DFT results

## FeCu8 intermetallic (space group #139), (110)-oriented surface, 10.7 Å thick film
r2SCAN results
remark: not the ground state
mean nearest-neighbor separation: 2.508 Å
film thickness (nucleus to nucleus): 8.999 Å
closest atom–atom distance: 2.495 Å

## LiTaO3 (lithium tantalum oxide) (space group #63), (010)-oriented surface, 7.5 Å thick film
PBEsol results
mean nearest-neighbor separation: 1.857 Å
film thickness (nucleus to nucleus): 6.029 Å
closest atom–atom distance: 1.778 Å